Computed values

Task: estimate the LAK ΔSCF on r²SCAN geometries result for an O atom (neighbours Ga at 1.84 Å (which has 4 O), Ga at 1.89 Å (4 O), Zn at 2.01 Å (5 O)) in amorphous In-Ga-Zn oxide (In:Ga:Zn = 1:3:6) (defect-free, quenched sample 5) (remark: not checked against measurements; a learned potential made the glass).
Answer: O 1s XPS binding energy shift vs. the mean over O atoms in the defect-free film 0.37 eV

Q: What does r²SCAN ΔSCF give for a Mo_{In}-O_{i} pair in bixbyite diindium trioxide (charge +1, on the In site with 6 O at 2.13 to 2.23 Å, atom: O with 1 Mo at 1.80 Å, 2 In at 2.22 to 2.35 Å and 1 O at 2.32 Å, part of the defect) (remark: such values missed their lab check)?
A: The E_B(O 1s) − E_B(O 1s, perfect crystal) is 0.51 eV, the O 1s initial-state CLS vs. defect-free bulk is 0.89 eV and the final-state contribution to the O 1s core-level shift relative to the perfect crystal is -0.38 eV.

Q: What does LAK ΔSCF on r²SCAN geometries give for an O atom (neighbours In at 1.99 Å (which has 4 O), In at 2.02 Å (5 O), Ga at 2.05 Å (5 O); 2.85 Å from the defect) at an O vacancy (charge +2; the missing O was bonded to 1 In and 2 Ga; nearest metals Ga at 2.4 Å, In at 2.5 Å, Ga at 2.5 Å, In at 3.1 Å and Ga at 3.6 Å) in amorphous In-Ga oxide (In:Ga = 1:2) (remark: not checked against measurements; a learned potential made the glass; includes a lasting rearrangement of the glass; without the cell's charged background, about 0.2 eV higher per unit of positive charge)?
A: The O 1s XPS binding energy shift vs. the mean over O atoms in the defect-free film is -0.33 eV.

Q: What does LAK ΔSCF on r²SCAN geometries give for an O atom (of a hydroxyl; neighbours In at 2.17 Å (which has 5 O), Zn at 2.18 Å (5 O), In at 2.36 Å (5 O); H at 0.985 Å; 0.98 Å from the defect) at interstitial H (charge -1; as a hydroxyl; nearest metals Zn at 2.5 Å, Zn at 2.5 Å, In at 2.6 Å, In at 2.9 Å and In at 3.1 Å) in In-Zn-O in the amorphous phase (In:Zn at. ratio 1:1) (remark: a learned potential made the glass; it may ionize in a larger cell; metals trap two of the electrons, and in HSE06 such forms are almost never as stable as charge +1; includes a lasting rearrangement of the glass; without the cell's charged background, about 0.2 eV higher per unit of positive charge)?
A: The O 1s XPS binding energy shift vs. the mean over O atoms in the defect-free film is 1.69 eV.

Task: estimate the PBEsol ΔSCF on r²SCAN geometries result for an Al_{Zr}-Si_{Zr} pair in m-zirconium(IV) oxide (charge -1, atom: O with 1 Si at 1.66 Å, 1 Al at 1.98 Å and 1 Zr at 2.19 Å, 1.7 Å from the defect) (remark: such values missed their lab check).
Answer: ΔE_B(O 1s) relative to the same site in the perfect lattice 0.67 eV and O 1s core-level binding energy shift relative to the average over O sites in the perfect crystal 0.45 eV

Q: What does HSE06 ΔSCF on r²SCAN+rVV10 geometries give for a surface O atom (bonded to H and 2 La; 0.2 Å above the adsorbate-free surface's top heavy atom) beside reacted XeF2 (split into Xe (with no bond to the surface) and 2 × F (on La)) on hydroxylated hexagonal La2O3(0001), with 10.0 OH per nm² (coverage 0.83 per nm²) (remark: its lab check passed, but had no case like this; one of several forms of this termination; the surface is metastable, as it has a lower form; the substrate's O line converged slowly; other products may be lower; a little less sure, as it converged slowly)?
A: The O 1s binding energy shift relative to the substrate peak is 2.04 eV.

Q: What does PBEsol ΔSCF on r²SCAN geometries give for a Hf_{Si}-v_{O} pair in quartz (silicon(IV) oxide) [P3221, trigonal] (charge +2, atom: O with 1 Si at 1.61 Å and 1 Hf at 1.94 Å, 1.9 Å from the defect) (remark: such values missed their lab check; an unsure alignment)?
A: The E_B(O 1s) − E_B(O 1s, perfect crystal) is 0.47 eV.

Q: What does LAK ΔSCF on r²SCAN geometries give for an O atom (neighbours Ga at 1.86 Å (which has 4 O), In at 2.11 Å (5 O), In at 2.11 Å (5 O); 2.7 Å from the defect) at an O vacancy holding two H (charge 0; as two H on metals; the missing O was bonded to 2 In, 1 Ga and 1 Zn; nearest metals In at 2.0 Å, Ga at 2.3 Å, Zn at 2.6 Å, In at 2.6 Å and Zn at 3.5 Å) in amorphous InGaZnO4 with a low mass density of 4.75 g cm⁻³ (remark: not checked against measurements; a learned potential made the glass; includes a lasting rearrangement of the glass)?
A: The O 1s XPS binding energy shift vs. the mean over O atoms in the defect-free film is 0.18 eV.

Task: estimate the HSE06 ΔSCF on r²SCAN geometries result for the point defect Sc_{Ge} in rutile germanium(IV) oxide [P42/mnm, tetragonal] (charge -1, atom: O with 2 Ge at 1.84 Å and 1 Sc at 2.03 Å, 2.0 Å from the defect) (remark: such values missed their lab check).
Answer: E_B(O 1s) − E_B(O 1s, perfect crystal) -1.00 eV

Q: What does HSE06 ΔSCF give for an O atom (bonded to 1 H at 0.96 Å and 2 Al at 1.79 to 1.81 Å; bonded to the added H; 4.3 Å into the amorphous Al2O3 from the interface) at an O vacancy with added 2 H (charge +2; 1.4 Å into the amorphous Al2O3 from the interface) in a stack of amorphous Al2O3 on amorphous InGaZn4O7 (remark: atoms' shifts narrowly missed their lab check; one small model of the interface; includes a wider rearrangement of the stack)?
A: The O 1s XPS peak shift toward higher binding energy from the average position inside the amorphous Al2O3 before the defect is introduced is 1.87 eV.

Task: estimate the PBEsol ΔSCF on r²SCAN geometries result for a Ge_{Y}-H_{i} pair in cubic yttrium sesquioxide (charge +2, on the Y site with 6 O at 2.25 to 2.33 Å, atom: O with 1 H at 0.99 Å, 3 Y at 2.28 to 2.33 Å and 1 O at 2.61 Å, 1.0 Å from the defect) (remark: such values missed their lab check).
Answer: E_B(O 1s) − E_B(O 1s, perfect crystal) 2.39 eV

Task: estimate the r²SCAN ΔSCF result for an O atom (neighbours In at 2.05 Å (which has 5 O), In at 2.08 Å (5 O), In at 2.12 Å (6 O)) in In-Ga-O in the amorphous phase (In:Ga at. ratio 3:1) (quenched, defect-free, sample ID 5) (remark: not checked against measurements; a learned potential made the glass).
Answer: O 1s XPS binding energy shift vs. the mean over O atoms in the defect-free film -0.26 eV

Task: estimate the PBEsol ΔSCF on HSE06 geometries result for an O atom (bonded to 1 Si at 1.63 Å, 1 Hf at 2.07 Å and 1 Zr at 2.29 Å; 2.3 Å from the defect's centre; 0.3 Å into the amorphous SiO2 from the SiO2/Hf0.5Zr0.5O2 interface nearest the channel's lower face) at an O vacancy (charge 0; 0.1 Å into the amorphous SiO2 from the SiO2/Hf0.5Zr0.5O2 interface nearest the channel's lower face) in a stack of Hf0.5Zr0.5O2/SiO2 gate stack on Si(001) (remark: atoms' shifts narrowly missed their lab check; one small model of the interface).
Answer: O 1s binding energy shift with respect to the average peak position within the amorphous SiO2 on top of the channel without the defect -0.35 eV, ground-state part of the O 1s core-level binding-energy shift vs. the average line in defect-free a-SiO2 on the channel's upper face 0.42 eV and final-state (core-hole screening) term of the O 1s binding-energy shift relative to the average line in the amorphous SiO2 on the channel's top face without the defect -0.77 eV

Task: estimate the r²SCAN ΔSCF on HSE06 geometries result for an O atom (bonded to 1 H at 0.96 Å and 1 Si at 1.64 Å with an angle of 114°; bonded to the added H; 1.7 Å into the amorphous SiO2 from the interface) at interstitial H (charge 0; spin moment 1 μB; 1.8 Å into the amorphous SiO2 from the interface) in a stack of SiO2/4H-SiC(1-100) (remark: atoms' shifts narrowly missed their lab check; one small model of the interface; the mean of any spin-split line; its carriers may lie in a trap of the stack's own; the H stays a proton, with its electrons on the stack's own atoms).
Answer: O 1s XPS peak shift toward higher binding energy from the average position inside the amorphous SiO2 before the defect is introduced -0.40 eV

Task: estimate the PBEsol ΔSCF on r²SCAN+rVV10 geometries result for an O atom (bonded to H and C; donating an H bond to N) of intact adsorbed acetylacetone (enol) on clean GaN(10-10) (θ = 1.01 nm⁻²) (remark: not checked against measurements; at best metastable, as a reacted form is lower).
Answer: O 1s BE shift vs. O bound to H and C in Hacac vapor -2.11 eV

Task: estimate the LAK ΔSCF on r²SCAN geometries result for an O atom (neighbours Ga at 1.83 Å (which has 4 O), Ga at 1.85 Å (4 O), Zn at 1.98 Å (4 O)) in Ga-Zn-O in the amorphous phase (Ga:Zn at. ratio 2:1) (quenched, defect-free, sample ID 6) (remark: not checked against measurements; a learned potential made the glass).
Answer: O 1s XPS binding energy shift vs. the mean over O atoms in the defect-free film 0.09 eV